Computed values

DFT-HSE06 run on monoclinic HfO2 (P21/c), interstitial W, net spin 1 μB at charge +3 and 0 μB at charge +2 (remark: such energies were too low in their lab check) finished: vertical emission energy if radiative (electron capture at charge +3) = 1.71 eV, vertical photoionization energy (electron release from charge +2) = 3.43 eV
HISS run on wurtzite ZnO (P63mc), Au on Zn's site, net spin 1 μB at charge 0 and 0 μB at charge -1 (remark: such values missed their lab check) finished: vertical emission energy if radiative (electron capture at charge 0) = 0.32 eV, vertical photoionization energy (electron release from charge -1) = 2.40 eV, vertical emission energy if radiative (hole capture at charge -1) = 1.06 eV, vertical photoionization energy (hole release from charge 0) = 3.14 eV
DFT-HSE06 run on wurtzite gallium nitride (P6₃mc, no. 186), Be atom occupying a Ga lattice site next to a N-site vacancy, total magnetization (μB): 1 for q = +1, 0 for q = 0 (remark: one charge is never the lowest (negative U); such energies were too low in their lab check) finished: vertical emission energy if radiative (electron capture at charge +1) = 1.32 eV, vertical photoionization energy (electron release from charge 0) = 3.19 eV, vertical photoionization energy (hole release from charge +1) = 1.90 eV
DFT-HSE06 run on cubic gallium arsenide, Pd atom occupying a Ga lattice site, total magnetization (μB): 3 for q = 0, 2 for q = -1 (remark: the spin is unsure; such energies were too low in their lab check) finished: vertical emission energy if radiative (electron capture at charge 0) = 0.66 eV, vertical photoionization energy (electron release from charge -1) = 0.97 eV, vertical emission energy if radiative (hole capture at charge -1) = 0.38 eV, vertical photoionization energy (hole release from charge 0) = 0.70 eV
DD-r2SCAN run on 2H-aluminum nitride, C atom occupying a N lattice site next to an Al-site vacancy, total magnetization (μB): 1 for q = +3, 0 for q = +2 (remark: it has rearranged away from the named sites; the same atoms are lower as another defect; an unsure charge correction; such values missed their lab check) finished: vertical emission energy if radiative (electron capture at charge +3) = 3.88 eV, vertical photoionization energy (electron release from charge +2) = 6.11 eV, vertical emission energy if radiative (hole capture at charge +2) = 0.54 eV, vertical photoionization energy (hole release from charge +3) = 2.77 eV
DFT-r2SCAN run on zinc-blende ZnS (F-43m), N on S's site, net spin 1 μB at charge +2 and 0 μB at charge +1 (remark: it has rearranged away from the named sites; one charge would lose its carrier to a band; such energies were too low in their lab check) finished: vertical emission energy if radiative (electron capture at charge +2) = 2.11 eV, vertical photoionization energy (hole release from charge +2) = 0.60 eV
DFT-HSE06 run on ordered Hf₀.₅Zr₀.₅O₂ (Pc, no. 7), Al atom occupying a Zr lattice site next to the H interstitial, total magnetization (μB): 0 for q = 0, 1 for q = -1 (remark: one charge is never the lowest (negative U); the host also self-traps holes; such energies were too low in their lab check) finished: vertical emission energy if radiative (hole capture at charge -1) = 4.29 eV
DFT-r2SCAN run on beta-gallium oxide (C2/m, no. 12), Li atom occupying a Ga lattice site next to the H interstitial, Ga site, CN = 4 (O), d_avg = 1.84 Å, M = 2 μB (q = +1), 1 μB (q = 0) (remark: such energies were too low in their lab check) finished: vertical emission energy if radiative (electron capture at charge +1) = 1.86 eV
DFT-r2SCAN run on monoclinic zirconia (P2₁/c, no. 14), Mn atom occupying a Zr lattice site, total magnetization (μB): 4 for q = +1, 3 for q = 0 (remark: the spin is unsure; such energies were too low in their lab check) finished: vertical emission energy if radiative (electron capture at charge +1) = 3.32 eV
HISS run on HfSiO4 (I41/amd), Co on Hf's site, net spin 6 μB at charge +1 and 5 μB at charge 0 (remark: the same atoms are lower as another defect; the spin is unsure; such values missed their lab check) finished: vertical emission energy if radiative (electron capture at charge +1) = 5.73 eV, vertical photoionization energy (hole release from charge +1) = 2.48 eV
HISS run on diamond cubic Si (Fd-3m), Au on Si's site next to Sn on Si's site, net spin 1 μB at charge 0 and 0 μB at charge -1 (remark: such values missed their lab check) finished: vertical emission energy if radiative (electron capture at charge 0) = 0.34 eV, vertical photoionization energy (electron release from charge -1) = 0.65 eV, vertical emission energy if radiative (hole capture at charge -1) = 0.77 eV, vertical photoionization energy (hole release from charge 0) = 1.08 eV
DD-r2SCAN run on hexagonal lanthanum oxide (P3̄m1, no. 164), N atom occupying an O lattice site, total magnetization (μB): 1 for q = +2, 0 for q = +1 (remark: one charge is never the lowest (negative U); such values missed their lab check) finished: vertical emission energy if radiative (electron capture at charge +2) = 2.20 eV, vertical photoionization energy (electron release from charge +1) = 4.80 eV
HISS run on α-quartz SiO2 (P3221), Ge on Si's site next to Sn on Si's site, net spin 1 μB at charge -1 and 0 μB at charge -2 (remark: the same atoms are lower as another defect; such values missed their lab check) finished: vertical emission energy if radiative (electron capture at charge -1) = 0.08 eV, vertical photoionization energy (electron release from charge -2) = 3.30 eV, vertical emission energy if radiative (hole capture at charge -2) = 5.67 eV, vertical photoionization energy (hole release from charge -1) = 8.89 eV
DFT-r2SCAN run on 4H-silicon carbide (P6₃mc, no. 186), Sc atom occupying a Si lattice site next to a C-site vacancy, hk configuration, C(h) and Si(k) sites, total magnetic moment 1 μ_B for q = 0 and 0 μ_B for q = -1 (remark: the spin is unsure; such energies were too low in their lab check) finished: vertical emission energy if radiative (electron capture at charge 0) = 0.52 eV, vertical photoionization energy (electron release from charge -1) = 1.32 eV, vertical emission energy if radiative (hole capture at charge -1) = 1.29 eV, vertical photoionization energy (hole release from charge 0) = 2.08 eV
HISS run on corundum (alumina), Sn atom occupying an Al lattice site, total magnetization (μB): 0 for q = +1, 1 for q = 0 (remark: one charge is never the lowest (negative U); such values missed their lab check) finished: vertical emission energy if radiative (electron capture at charge +1) = 0.61 eV, vertical photoionization energy (electron release from charge 0) = 4.59 eV, vertical emission energy if radiative (hole capture at charge 0) = 4.85 eV, vertical photoionization energy (hole release from charge +1) = 8.83 eV
DFT-r2SCAN run on zinc-blende GaP (F-43m), Sb on Ga's site, net spin 0 μB at charge +2 and 1 μB at charge +1 (remark: such energies were too low in their lab check) finished: vertical emission energy if radiative (electron capture at charge +2) = 0.89 eV, vertical photoionization energy (electron release from charge +1) = 1.38 eV, vertical emission energy if radiative (hole capture at charge +1) = 0.47 eV, vertical photoionization energy (hole release from charge +2) = 0.96 eV
HISS run on cubic boron nitride, Cu atom occupying a B lattice site, total magnetization (μB): 3 for q = +1, 2 for q = 0 (remark: such values missed their lab check) finished: vertical emission energy if radiative (electron capture at charge +1) = 5.32 eV, vertical photoionization energy (electron release from charge 0) = 6.13 eV, vertical emission energy if radiative (hole capture at charge 0) = 0.52 eV, vertical photoionization energy (hole release from charge +1) = 1.33 eV
DD-r2SCAN run on rock salt magnesium oxide, vanadium atom occupying a Mg lattice site, total magnetization (μB): 1 for q = +2, 2 for q = +1 (remark: such values missed their lab check) finished: vertical emission energy if radiative (electron capture at charge +2) = 4.83 eV, vertical photoionization energy (electron release from charge +1) = 7.59 eV, vertical emission energy if radiative (hole capture at charge +1) = 1.03 eV, vertical photoionization energy (hole release from charge +2) = 3.80 eV
DD-r2SCAN run on cubic yttrium oxide (Ia3̄, no. 206), vanadium atom occupying an Y lattice site, Y site, CN = 6 (O), d_avg = 2.28 Å, M = 2 μB (q = 0), 3 μB (q = -1) (remark: the host also self-traps holes; such values missed their lab check) finished: vertical emission energy if radiative (hole capture at charge -1) = 3.27 eV, vertical photoionization energy (hole release from charge 0) = 5.98 eV
DFT-HSE06 run on cubic diamond (carbon), W at a substitutional site, net magnetization 1 μB (q = -1), 0 μB (q = -2), metastable geometry for q = -1 (remark: such energies were too low in their lab check) finished: vertical emission energy if radiative (electron capture at charge -1) = 1.64 eV, vertical photoionization energy (electron release from charge -2) = 2.35 eV, vertical emission energy if radiative (hole capture at charge -2) = 2.95 eV, vertical photoionization energy (hole release from charge -1) = 3.66 eV
DFT-HSE06 run on zinc blende indium phosphide, As atom occupying an In lattice site, total magnetization (μB): 0 for q = +2, 1 for q = +1 (remark: such energies were too low in their lab check) finished: vertical emission energy if radiative (electron capture at charge +2) = 0.45 eV, vertical photoionization energy (electron release from charge +1) = 0.98 eV, vertical emission energy if radiative (hole capture at charge +1) = 0.37 eV, vertical photoionization energy (hole release from charge +2) = 0.90 eV
DFT-r2SCAN run on β-silicon nitride, C atom occupying a N lattice site next to a N-site vacancy, at N sites with 3 Si neighbors (average 1.73 Å) and 3 Si neighbors (average 1.74 Å), spin moment 0 μB in the 0 charge state and 1 μB in the -1 charge state (remark: such energies were too low in their lab check) finished: vertical emission energy if radiative (electron capture at charge 0) = 0.64 eV, vertical photoionization energy (electron release from charge -1) = 3.20 eV, vertical emission energy if radiative (hole capture at charge -1) = 1.79 eV, vertical photoionization energy (hole release from charge 0) = 4.35 eV
HISS run on rhombohedral lanthanum aluminate (R3̄c, no. 167), Cu atom occupying an Al lattice site, total magnetization (μB): 2 for q = 0, 1 for q = -1 (remark: such values missed their lab check) finished: vertical emission energy if radiative (electron capture at charge 0) = 2.79 eV, vertical photoionization energy (electron release from charge -1) = 5.10 eV, vertical emission energy if radiative (hole capture at charge -1) = 1.06 eV, vertical photoionization energy (hole release from charge 0) = 3.37 eV
DFT-HSE06 run on 2H-tungsten disulfide (P6₃/mmc, no. 194), N atom occupying a S lattice site, total magnetization (μB): 1 for q = 0, 0 for q = -1 (remark: such energies were too low in their lab check) finished: vertical emission energy if radiative (electron capture at charge 0) = 1.30 eV, vertical photoionization energy (electron release from charge -1) = 1.34 eV, vertical emission energy if radiative (hole capture at charge -1) = 0.18 eV, vertical photoionization energy (hole release from charge 0) = 0.22 eV
DFT-r2SCAN run on sinoite (disilicon dinitride oxide), Fe atom occupying a Si lattice site, total magnetization (μB): 4 for q = 0, 5 for q = -1 (remark: such energies were too low in their lab check) finished: vertical emission energy if radiative (electron capture at charge 0) = 3.78 eV, vertical photoionization energy (electron release from charge -1) = 5.24 eV, vertical emission energy if radiative (hole capture at charge -1) = 0.38 eV, vertical photoionization energy (hole release from charge 0) = 1.85 eV
DFT-r2SCAN run on rutile titanium dioxide (P4₂/mnm, no. 136), Hg atom occupying a Ti lattice site, net magnetization 0 μB (q = 0), 1 μB (q = -1), metastable geometry for q = 0 (remark: one charge is never the lowest (negative U); depends on the cell's size; such energies were too low in their lab check) finished: vertical emission energy if radiative (electron capture at charge 0) = 1.12 eV